Calculated properties

According to DFT (PBEsol), CuAu-type IrNb (+1% uniaxial strain along [001]) has a power reflection coefficient at 589 nm of 56.09 %, a refractive index n (λ = 193 nm) of 1.154 and an optical constant k at λ = 193 nm of 2.588.
At the DFT (r2SCAN) level, MgLa2CrO6 in R-3 (+0.8% biaxial strain in the (0001) plane) shows a power reflection coefficient at 589 nm of 15.20 %, a refractive index n (λ = 589 nm) of 2.245, an optical constant k at λ = 589 nm of 0.243, a refractive index n (λ = 193 nm) of 2.290 and an optical constant k at λ = 193 nm of 1.191.
At the DFT (PBEsol) level, PtLaPO in P4/nmm, no. 129 shows a power reflection coefficient at 589 nm of 27.43 %, a refractive index n (λ = 589 nm) of 3.171, an optical constant k at λ = 589 nm of 0.282, a refractive index n (λ = 193 nm) of 2.246 and an optical constant k at λ = 193 nm of 1.607.
According to DFT (PBEsol), Al3NiRu2 in P4/mmm, no. 123 (on the lattice of Fe2NiAl3) has a power reflection coefficient at 589 nm of 48.71 %, a refractive index n (λ = 589 nm) of 2.015, an optical constant k at λ = 589 nm of 2.574, a refractive index n (λ = 193 nm) of 2.306 and an optical constant k at λ = 193 nm of 1.496.
At the DFT (PBEsol) level, ZrV2Ti3Ge2Si in Amm2 shows a power reflection coefficient at 589 nm of 45.88 %, a refractive index n (λ = 589 nm) of 2.816, an optical constant k at λ = 589 nm of 2.500, a refractive index n (λ = 193 nm) of 1.743 and an optical constant k at λ = 193 nm of 2.070.
At the rev-vdW-DF2 level, Ga4N2PAs in Pmm2, no. 25 shows a power reflection coefficient at 589 nm of 31.06 %, a refractive index n (λ = 589 nm) of 2.996, an optical constant k at λ = 589 nm of 1.190, a refractive index n (λ = 193 nm) of 1.545 and an optical constant k at λ = 193 nm of 1.861.
At the DFT (r2SCAN) level, HgCd5O6 in C2/m, no. 12 (+1.6% biaxial strain in the (001) plane, other dimensions held) shows a power reflection coefficient at 589 nm of 21.84 %, a refractive index n (λ = 589 nm) of 2.629, an optical constant k at λ = 589 nm of 0.535, a refractive index n (λ = 193 nm) of 1.873 and an optical constant k at λ = 193 nm of 1.067.
At the DFT (PBEsol) level, Al6N2P3As in P3m1, no. 156 (at 8 GPa) shows a power reflection coefficient at 589 nm of 27.21 %, a refractive index n (λ = 589 nm) of 3.175, an optical constant k at λ = 589 nm of 0.130, a refractive index n (λ = 193 nm) of 1.828 and an optical constant k at λ = 193 nm of 2.624.